Calculated properties

Mo2S5Se3Ta2 (space group No. 156), neutral V_Se center (site 2 of 3), 48-atom cell, chemical potentials of the pure elements
functional: rVV10
E_form: 2.88 eV

PdPt6Sn (space group No. 123), neutral Sn_Pt center (next to 4 Pd and 8 Pt), 32-atom cell, chemical potentials of the pure elements
functional: MS-B86bl
remark: doubtful: it includes the strain energy of another functional's geometry
E_form: -1.36 eV

Cd4S3Se2Zn (space group No. 8), neutral V_Se center (next to 4 Cd), 30-atom cell, chemical potentials of the pure elements
functional: hybrid DFT (HSE06)
remark: doubtful: it includes the strain energy of another functional's geometry
E_form: 2.82 eV

Mg2Rh2Al (space group P4/mbm), neutral Rh-on-Al antisite, 40-atom cell, from the pure elements
functional: SOGGA
remark: doubtful: it includes the strain energy of another functional's geometry
E_form: 2.44 eV

Pd2Se3Sn (space group No. 147), neutral He_i center, 36-atom cell, chemical potentials of the pure elements
functional: GAM
remark: doubtful: it includes the strain energy of another functional's geometry
E_form: 0.98 eV

B2BaSe6Si (space group No. 1), neutral V_Se center (site 4 of 6), 30-atom cell, chemical potentials of the pure elements
functional: WC
remark: doubtful: it includes the strain energy of another functional's geometry
E_form: 2.24 eV

quadruple perovskite Cu3GdMn4O12, neutral Cu_Mn center, 40-atom cell, chemical potentials of the pure elements
functional: DFT (PBEsol)
E_form: 3.32 eV

Ba3Sr5Ti8O24 (space group P4/mmm), neutral Ti-on-Sr antisite (site 2 of 4), 40-atom cell, from the pure elements
functional: rSCAN
remark: doubtful: it includes the strain energy of another functional's geometry
E_form: 4.32 eV

Br2ClCs4H (space group No. 10), neutral V_Br center (site 2 of 2), 32-atom cell, chemical potentials of the pure elements
functional: DFT-LDA
remark: doubtful: it includes the strain energy of another functional's geometry
E_form: 4.54 eV

Ti2HfNb2C5 (space group R3m), neutral Nb-on-Ti antisite (site 2 of 2), 40-atom cell, from the pure elements
functional: DFT (r2SCAN)
E_form: 0.51 eV

In3Ni5RhSn3 (space group No. 25), neutral V_In center (next to 3 In and 6 Ni), 24-atom cell, chemical potentials of the pure elements
functional: r²SCAN+rVV10
remark: doubtful: it includes the strain energy of another functional's geometry
E_form: 2.16 eV

RbScTe2 (space group No. 194), neutral V_Sc center, 32-atom cell, chemical potentials of the pure elements
functional: DFT-LDA
remark: doubtful: it includes the strain energy of another functional's geometry
E_form: 5.49 eV